Within rev-vdW-DF2, MoCl3 adsorbed on Si-terminated Mo3Si(110) precovered with 17.7 Si per nm² (1.35 nm² cell) (remark: the surface itself rearranges; an adsorbed state may be short-lived; the search may have missed a lower arrangement of the layer) is found to have a Bader net charge Q_ads of -1.29 e, a change in work function due to adsorption of 0.43 eV and a highest harmonic wavenumber of the adsorbate of 299 cm-1.
Within rev-vdW-DF2, NH2 on (0001)-oriented ruthenium with a preadsorbed MeCp density of 1.9 × 10¹⁴ cm⁻² (in-plane cell area 1.59 nm²) is found to have a Bader net charge Q_ads of -0.37 e, a change in work function due to adsorption of -0.16 eV and a highest harmonic wavenumber of the adsorbate of 3411 cm-1.